Simulation summary

a-In–Ga–Zn–O with cation ratio In:Ga:Zn = 1:1:2, In atom (with a share of the trapped electrons; neighbours O at 2.16, 2.18, 2.19 and 2.38 Å; nearest metal In at 2.86 Å; 2.07 Å from the defect) at an O vacancy holding one H (charge -1; as H on metal; the missing O was bonded to 1 In, 1 Ga and 2 Zn; nearest metals In at 1.7 Å, In at 2.1 Å, Zn at 2.2 Å, Ga at 2.7 Å and Zn at 3.2 Å)
functional: r2SCAN meta-GGA
remark: a learned potential made the glass; metals trap two of the electrons, and in HSE06 such forms are almost never as stable as charge +1; includes a lasting rearrangement of the glass
gain of s electrons in the atom's sphere (relative to the same atom without the defect): 0.10

InGaZnO4 (amorphous, quench rate = 270 K/ps), In atom (with a share of the trapped electrons; neighbours O at 2.22, 2.25, 2.25, 2.28 and 2.30 Å; nearest metal Ga at 2.92 Å; 1.92 Å from the defect) at an O vacancy (charge 0; the missing O was bonded to 1 In, 1 Ga and 2 Zn; nearest metals Ga at 1.5 Å, In at 1.9 Å, Zn at 2.2 Å, Zn at 2.5 Å and In at 3.5 Å)
functional: r2SCAN meta-GGA
remark: a learned potential made the glass
gain of s electrons in the atom's sphere (relative to the same atom without the defect): 0.06